{"compound": "YCu4Zn2 intermetallic", "space_group": "I4/mmm", "system": "(101) surface, 3.9-Å-thick slab", "method": "vdW-DF3-opt1", "calculated band gap E_g [eV]": 0.00}
{"compound": "GaAl4P2Sb3", "space_group": "Cm", "method": "r2SCAN", "a [Å]": 7.202, "unit-cell parameter b [Å]": 20.79, "c lattice constant [Å]": 4.155}
{"compound": "scheelite-type barium molybdate(VI)", "space_group": "I41/a", "system": "P-on-Mo substitution (P_Mo), 1 of 4 replaced", "method": "PBEsol", "energy of substitution [eV]": 1.13}
{"compound": "ScZrRuGa intermetallic", "space_group": "P4mm", "system": "(110) surface, 9.2-Å-thick slab", "method": "r2SCAN+SOC", "surface energy γ [J m⁻²]": 1.76}
{"compound": "yttrium rhodium silicide (YRh4Si2)", "space_group": "P42/mnm", "system": "As-on-Si substitution (As_Si), 1 of 8 replaced", "method": "r2SCAN", "a [Å]": 7.608, "c lattice constant [Å]": 3.742, "average nearest-neighbor distance at the 6-coordinate dopant site [Å]": 2.475, "per-atom volume change ΔV/V_0 [%]": 0.608}
{"compound": "francium chromium selenide (FrCrSe2)", "space_group": "R-3m", "method": "r2SCAN+SOC", "max. atomic spin moment m_s [μ_B]": 3.248, "largest single-atom μ_orb (magnitude) [μ_B]": 0.003}
{"compound": "magnesium zinc tungsten oxide (MgZn3W4O16)", "space_group": "C2", "method": "r2SCAN", "ΔH_f [eV per atom]": -2.28}
{"compound": "barium indium oxide", "space_group": "C2/c", "system": "Zn-on-In substitution (Zn_In), 1 of 8 replaced", "method": "r2SCAN+rVV10", "energy of substitution [eV]": 1.96}
{"compound": "Y2Co2Ga intermetallic", "space_group": "C2/c", "method": "MS-B86bl", "magnetization M [μ_B/atom]": 0.15}
{"compound": "TiCuAl5", "space_group": "R3m", "system": "neutral O interstitial, 28-atom cell, from the pure elements", "method": "LDA", "remark": "doubtful: it includes the strain energy of another functional's geometry", "formation energy [eV]": -3.86}
{"compound": "copper tin antimonide (Cu4SnSb)", "space_group": "F-43m", "system": "Mg-on-Sn substitution (Mg_Sn), 1 of 4 replaced", "method": "PBEsol", "DOS near E_F (about ±0.4 eV) [states/eV per atom]": 0.319}
{"compound": "δ′-niobium(III) nitride", "method": "mBEEF", "DOS near E_F (about ±0.4 eV) [states/eV per atom]": 0.197}
{"compound": "lanthanum aluminum tin silicide (La2Al4Sn3Si)", "space_group": "Amm2", "method": "PBEsol", "DOS near E_F (about ±0.4 eV) [states/eV per atom]": 0.601, "ω_max(Γ) of the simulation cell [cm^-1]": 351.5}
{"compound": "famatinite-type Cu3AsSe4", "system": "S-on-Se substitution (S_Se), 1 of 16 replaced", "method": "PBEsol", "energy of substitution [eV]": -0.21}
{"compound": "HfTaNb intermetallic", "space_group": "I4mm", "system": "(100) surface, 8.4-Å-thick slab", "method": "rVV10", "remark": "doubtful: it includes the strain energy of another functional's geometry", "surface energy γ [J m⁻²]": 2.27}
{"compound": "Au4Pd3 intermetallic", "space_group": "Immm", "method": "PBEsol", "polycrystalline transverse sound velocity [km/s]": 1.727, "θ_D from elastic constants [K]": 230.8}
{"compound": "zirconium nitride (Zr3N2)", "space_group": "Immm", "method": "PBEsol", "θ_D from elastic constants [K]": 546.3}
{"compound": "La2GeI2", "space_group": "R-3m", "system": "P-on-Ge substitution (P_Ge), 1 of 7 replaced", "method": "PET-OMat-S+D3(BJ) (machine-learned potential)", "energy of substitution [eV]": -1.81}
{"compound": "Hg4Zn3Cd3S6Te4", "space_group": "Cm", "method": "SevenNet-0 (machine-learned potential)", "K_0 [GPa]": 44}
{"compound": "GeSb3Se6", "space_group": "P1", "method": "rVV10", "DOS near E_F (about ±0.4 eV) [states/eV per atom]": 0.442}
{"compound": "Cd5HgS3TeSe2", "space_group": "Cm", "method": "PET-OMAD-S (machine-learned potential)", "cell volume per atom [A^3/atom]": 27.4}
{"compound": "CsRbHOCl (010)", "space_group": "Cm", "system": "8.6-Å-thick slab", "method": "PBEsol", "ionisation energy [eV]": 3.78}
{"compound": "Na6OTe2 (10-10)", "space_group": "P-3m1", "system": "11.8-Å-thick slab", "method": "HSE12s", "calculated minimum direct band gap [eV]": 2.101}
{"compound": "Ti3W2Zn", "space_group": "P4/mmm", "system": "(110) surface, 9.0 Å film", "method": "r2SCAN", "calculated band gap E_g [eV]": 0.00}